At the r²SCAN level, GaZn2Ca6 in Immm shows an average Ca Bader charge of 1.17 e, an average Zn Bader charge of -2.14 e and an average Ga Bader charge of -2.68 e.

At the r²SCAN+rVV10 level, AuCs2O2 in I4/mmm shows an average Cs Bader charge of 0.83 e, an average Au Bader charge of 0.38 e and an average O Bader charge of -1.02 e.